DFT results

CH₃N(CH)CH on the (111) surface of iridium / rev-vdW-DF2 / shortest C-Ir distance (adsorbate C, surface Ir): 1.94 Å / intra-adsorbate C–H bond length: 1.10 Å / longest carbon-nitrogen bond length in the adsorbate: 1.46 Å